DFT results

| Crystal | Functional | Remark | Result |
|---|---|---|---|
| Pm-3m SrTiO3(100) on P-3m1 CaMg2Sb2(0001) | r2SCAN+rVV10 with HSE06 band edges | - | hole barrier from SrTiO3 into CaMg2Sb2 -3.37 eV; electron barrier from CaMg2Sb2 into SrTiO3 -1.21 eV |
| emplectite BiCuS2(001) covered by rhombohedral Cs2O(10-14) | r2SCAN+rVV10 with HSE06 band edges | - | hole barrier from Cs2O into BiCuS2 0.61 eV; electron barrier from BiCuS2 into Cs2O 1.67 eV |
| tetragonal AlGaAs2(112) [zincblende (110)] covered by cubic InP(110), coincidence cell 2 | DFT-HSE06 | not checked against measurements | hole barrier from InP into AlGaAs2 -0.13 eV; electron barrier from AlGaAs2 into InP -0.50 eV |
| zircon-type HfSiO4(100) covered by monoclinic PbTi3O7(001) | r2SCAN+rVV10 with HSE06 band edges | - | hole barrier from PbTi3O7 into HfSiO4 1.39 eV; electron barrier from HfSiO4 into PbTi3O7 -2.61 eV |